First-principles data

compound & case & method & remark & ΔE$_{B}$(Zn 1s, initial state) with respect to the pristine-film Zn average [eV] & defect-induced initial-state shift in the Zn 1s binding energy of the same atom [eV] \\
\hline
low-density non-crystalline InGaZnO$_{4}$ (mass density 5.24 g/cm³) & Zn atom (neighbours O at 1.91, 1.96, 2.00 and 2.29 Å; nearest metal Zn at 2.97 Å; 1.93 Å from the defect) at an O vacancy (charge +2; the missing O was bonded to 1 Ga and 2 Zn; nearest metals Zn at 1.9 Å, Zn at 2.0 Å, Ga at 2.2 Å, Zn at 3.3 Å and Ga at 3.5 Å) & r²SCAN & not checked against measurements; a learned potential made the glass; without the cell's charged background, about 0.2 eV higher per unit of positive charge; with the core hole its sign may differ & 0.45 & 0.89 \\